First-principles data

According to r2SCAN molecular dynamics, the recoil ejection of F from the surface of Cl-terminated Si(111) (initially one Cl per surface Si) with 0.9 Cl atoms per nm² replaced by F (6.7 eV primary knock-on atom F, 0.46 Å deeper than the outermost atom, 1 F–Si bond to the slab, directed along the normal toward vacuum, 1.15 nm² cell, 0 K, one simulation) has a fluorine height increase Δh at 6.87 fs of 0.53 Å, a fluorine height increase Δh at 15.3 fs of 1.06 Å, a fluorine height increase Δh at 24.22 fs of 1.50 Å, a fluorine height increase Δh at 37.98 fs of 2.03 Å, a fluorine height increase Δh at 55.1 fs of 2.56 Å and a fluorine height increase Δh at 71.22 fs of 3.00 Å.